DFT results

r2SCAN+rVV10 run on tetragonal InBr [I41/amd] finished: electron density of states mass = 0.69 m_e, effective density of conduction states at 300 K = 1.4e+19 per cm³, distance to the next conduction band = 1.05 eV, hole mass = 0.38 m_e, hole density of states mass = 1.5 m_e, effective density of valence states at 300 K = 4.4e+19 per cm³